In5Ge4Se14 (space group No. 12)
functional: r2SCAN+rVV10
formation energy from the elements: -0.49 eV/atom

Ca3Si4B12 (space group No. 65)
functional: r²SCAN
total magnetic moment per atom: 0.00 μ_B/atom

Ca3MgSe4 (space group No. 221)
functional: r2SCAN+rVV10
calculated density: 3.89 g cm⁻³
formation energy with respect to competing phases: 45 meV atom⁻¹
atomisation energy per atom: 4.48 eV/atom

Co7Pt3 (space group C2/m)
functional: r²SCAN
formation energy from the elements: -0.08 eV/atom

Sc3C2(010) surface (space group No. 70)
functional: GGA-PBEsol
E_vac − EF: 3.44 eV

Zr6Ni16Si7 (space group No. 225)
functional: r²SCAN
formation energy from the elements: -0.79 eV/atom

Fe4ZnGa (space group C2/m), (001) surface, slab: large
functional: the study of adsorption in BEEF-vdW (on RPBE's structures)
standard deviation of the hydrogen adsorption energy over the BEEF-vdW ensemble: 0.06 eV
standard deviation of the nitrogen adsorption energy over the BEEF-vdW ensemble: 0.35 eV
σ_BEEF-vdW(ΔE_ads(H) − ΔE_ads(N)): 0.32 eV

CuRu2O6 (space group No. 71)
functional: r2SCAN+U
shear modulus: 104 GPa
Young's modulus: 265 GPa

ilmenite-type silver antimonate
functional: r²SCAN
formation energy from the elements: -1.13 eV/atom

MoTeSe (space group No. 58)
functional: HSE
calculated smallest direct band-gap energy Eg,dir: 1.51 eV
calculated band-gap energy (incl. SOC): 1.38 eV

Pd6Sn5 (space group C2/c)
functional: r²SCAN
formation energy from the elements: -0.48 eV/atom

Na3NbSe4 (space group No. 114)
functional: HSE
calculated smallest direct band-gap energy Eg,dir: 2.03 eV